## HfO2 (Pca21), La on Hf's site next to interstitial H, charge +1, spin 1/2, about C1 symmetry, nucleus: Hf with 7 O at 2.02 to 2.29 Å, 2.09 Å from the atom with the most spin
DFT-HSE06 results
remark: a lower, rearranged state exists; the electron may be partly the host's own; the isotropic part lacks core polarization
isotropic ¹⁷⁷Hf hyperfine coupling a: -25.5 MHz
axial ¹⁷⁷Hf hyperfine coupling b (A∥ = a + 2b): -1.00 MHz